crystal, symmetry, case, theory, maximum atom-resolved spin moment [Bohr magnetons]
BaVO2H, P4/mmm, -, HSE06, 1.800
Cs2FeBrF6, I4/mmm, spins alternating (110) planes, N12-SX, 4.237
HfZrVS₆, P312, -, sX-LDA, 1.977
SrCrF₆, R3̄m, -, HSE06, 1.940